{"formula": "manganese(II) phosphate", "sg": "P-1", "xc": "r2SCAN+U", "hole effective mass at 6° from the a axis [m0]": 11, "hole effective mass along a direction 17° from [1−1−1] [m0]": 41}
{"formula": "GeO6RhSb", "sg": "P-31c", "xc": "DFT-r2SCAN", "hole effective mass mh* in the (001) plane [m0]": 4.0, "c-axis hole mass mh,c [m0]": 1.7}
{"formula": "As2BaCdRb2", "sg": "Pmc21", "xc": "r2SCAN+rVV10", "effective hole mass parallel to a [m0]": 0.85, "c-axis hole mass mh,c [m0]": 0.86, "mh* along b [m0]": 11}
{"formula": "Bi2Ca2SSr2", "sg": "I4/mmm", "xc": "r2SCAN+rVV10", "hole effective mass mh* in the (001) plane [m0]": 1.2, "c-axis hole mass mh,c [m0]": 0.19}
{"formula": "KMnPuS3", "sg": "Cmcm", "xc": "r2SCAN+rVV10", "c-axis hole mass mh,c [m0]": 3.4, "effective hole mass parallel to a [m0]": 44}
{"formula": "bismuth telluride", "sg": "C2/m", "xc": "r2SCAN+rVV10", "hole effective mass at 19° from the a axis [m0]": 0.73, "effective hole mass at right angles to that direction [m0]": 0.31}
{"formula": "PaSeSBr", "sg": "P3m1", "xc": "r2SCAN+rVV10", "hole effective mass mh* in the (001) plane [m0]": 1.8, "c-axis hole mass mh,c [m0]": 1.6}
{"formula": "NpO12Yb6", "sg": "R-3", "xc": "DFT-r2SCAN", "hole effective mass mh* in the (001) plane [m0]": 9.7, "c-axis hole mass mh,c [m0]": 10}
{"formula": "C40H28O2P2", "sg": "P-1", "xc": "r2SCAN+rVV10", "effective hole mass parallel to a [m0]": 5.5}
{"formula": "AtO6Ra2Rb", "sg": "R-3", "xc": "DFT-r2SCAN", "hole effective mass mh* in the (001) plane [m0]": 2.7, "c-axis hole mass mh,c [m0]": 3.2}
{"formula": "Br8CsRbTl2", "sg": "I-4", "xc": "r2SCAN+rVV10", "hole effective mass mh* in the (001) plane [m0]": 3.5, "c-axis hole mass mh,c [m0]": 50}
{"formula": "F6IrZn", "sg": "P-31c", "xc": "DFT-r2SCAN", "hole effective mass mh* in the (001) plane [m0]": 13}
{"formula": "olivine-type EuGeNaO4", "xc": "DFT-r2SCAN", "mh* along b [m0]": 1.2, "c-axis hole mass mh,c [m0]": 4.8, "effective hole mass parallel to a [m0]": 14}
{"formula": "AgCl6NaPb2", "sg": "R3", "xc": "r2SCAN+rVV10", "hole effective mass mh* in the (001) plane [m0]": 18, "c-axis hole mass mh,c [m0]": 7.9}
{"formula": "rubidium tetrabromozincate", "sg": "P21/c", "xc": "r2SCAN+rVV10", "hole effective mass at 10° from the a axis [m0]": 0.98, "mh* along b [m0]": 10, "hole eff. mass (10° from ab-plane normal) [m0]": 13}
{"formula": "Cs3Bi(PO4)2", "sg": "P-3m1", "xc": "DFT-r2SCAN", "hole effective mass mh* in the (001) plane [m0]": 2.9, "c-axis hole mass mh,c [m0]": 3.6}
{"formula": "γ-sodium tetraborate", "xc": "DFT-r2SCAN", "hole effective mass at 5° from the a axis [m0]": 10, "hole effective mass along a direction 21° from [111] [m0]": 26}
{"formula": "Br6CrK3", "sg": "P21/c", "xc": "r2SCAN+U+rVV10", "hole effective mass perpendicular to the ab plane [m0]": 6.4, "effective hole mass parallel to a [m0]": 18, "mh* along b [m0]": 18}
{"formula": "BaH4I2O10·2H2O", "sg": "C2/c", "xc": "DFT-r2SCAN", "hole effective mass at 3° from the a axis [m0]": 13, "mh* along b [m0]": 26}
{"formula": "AgCl4Cu2Rb", "sg": "I222", "xc": "r2SCAN+rVV10", "mh* along b [m0]": 1.1, "c-axis hole mass mh,c [m0]": 1.9, "effective hole mass parallel to a [m0]": 1.9}
{"formula": "vanadium oxytrifluoride", "sg": "Pm", "xc": "r2SCAN+rVV10", "hole effective mass along [10−1] [m0]": 2.1, "mh* along b [m0]": 5.9, "hole effective mass along [101] [m0]": 44}
{"formula": "Ag2GaS4Tl", "sg": "I-4", "xc": "DFT-r2SCAN", "hole effective mass mh* in the (001) plane [m0]": 1.2, "c-axis hole mass mh,c [m0]": 0.88}
{"formula": "Ba2BrEuO3", "sg": "P4/nmm", "xc": "DFT-r2SCAN", "hole effective mass mh* in the (001) plane [m0]": 2.3}
{"formula": "Bi4Sc2Sr3", "sg": "C2/m", "xc": "r2SCAN+rVV10", "mh* along b [m0]": 0.88, "mh* (⊥ bc plane) [m0]": 1.5, "c-axis hole mass mh,c [m0]": 2.6}
{"formula": "Li8Sb2Se", "sg": "Immm", "xc": "DFT-r2SCAN", "effective hole mass parallel to a [m0]": 0.21, "mh* along b [m0]": 0.80}
{"formula": "CrF4Ra", "sg": "I4/mcm", "xc": "r2SCAN+U", "hole effective mass mh* in the (001) plane [m0]": 27}
{"formula": "AgCr2CuO4", "sg": "P-6m2", "xc": "r2SCAN+U", "hole effective mass mh* in the (001) plane [m0]": 2.2}
{"formula": "FrK2CrO4", "sg": "I-42m", "xc": "r2SCAN+U", "hole effective mass mh* in the (001) plane [m0]": 5.4, "c-axis hole mass mh,c [m0]": 4.0}
{"formula": "Cl8InSn2Ti", "sg": "P-1", "xc": "r2SCAN+U+rVV10", "hole effective mass along a direction 25° from [11−1] [m0]": 2.5, "hole effective mass along a direction 12° from [011] [m0]": 4.9, "hole effective mass along a direction 19° from [1−11] [m0]": 8.6}
{"formula": "GaTc3O12", "sg": "R3c", "xc": "DFT-r2SCAN", "hole effective mass mh* in the (001) plane [m0]": 12, "c-axis hole mass mh,c [m0]": 22}
{"formula": "IrO2Rb3", "sg": "Pnnm", "xc": "r2SCAN+rVV10", "mh* along b [m0]": 43}
{"formula": "F8Pb2Zr", "sg": "Pnma", "xc": "DFT-r2SCAN", "mh* along b [m0]": 2.6, "c-axis hole mass mh,c [m0]": 3.1, "effective hole mass parallel to a [m0]": 14}